DFT results

| compound | system | method | remark | result |
|---|---|---|---|---|
| a-In–Ga–Zn–O with cation ratio In:Ga:Zn = 2:1:3 | O atom (bonded to 2 In and 2 Zn at 1.93 to 2.25 Å), defect-free, quenched sample 6 | r2SCAN | such values missed their lab check; a learned potential made the glass; the sign means little, as η is near 1 | ¹⁷O NMR quadrupolar coupling parameter C_Q -2.37 MHz; η (EFG) 0.94 |
| amorphous In-Ga mixed oxide with a molar In-to-Ga ratio of 1:2 | O atom (neighbours Ga at 1.88 Å (which has 5 O), In at 2.06 Å (6 O), In at 2.17 Å (6 O); 3.12 Å from the defect) at an O vacancy (charge 0; the missing O was bonded to 3 Ga; nearest metals Ga at 1.5 Å, Ga at 1.5 Å, Ga at 2.4 Å, Ga at 3.0 Å and Ga at 3.0 Å), 1 eV broadening, energy scale calibrated to ZnO's measured peak | LAK with a full core hole on r2SCAN geometries | such values missed their lab check; a learned potential made the glass | O K-edge XANES onset energy at σ = 0.25 Mb 531.36 eV; center of gravity of the O K-edge absorption from 528 to 548 eV 538.81 eV; oxygen K-edge absorption peak energy (1st of 5 peaks) 532.6 eV; O K-edge XAS peak position (peak 2 of 5) 534.4 eV; E_peak (O K-edge absorption, peak 3 of 5) 537.0 eV; 4th peak energy in O K-XANES (of 5 peaks) 540.7 eV |